Calculated properties

PBE gives ScAlTaNbO₈ in P2 (remark: doubtful: it includes the strain energy of another functional's geometry) an excess enthalpy over a mechanical mixture of P2 Sc₂TaNbO₈ and P2 Al₂TaNbO₈ of 19.97 meV/atom.